{"compound": "Li₂ZnNbO₄", "space_group": "P-6m2", "system": "keeping the Li₂ZnVO₄ lattice", "method": "DFT-PBE", "computed energy gap [eV]": 0.00}
{"compound": "Cs₃CoBr₅", "space_group": "I4/mcm", "system": "NM calculation", "method": "DFT-PBEsol", "computed energy gap [eV]": 0.00}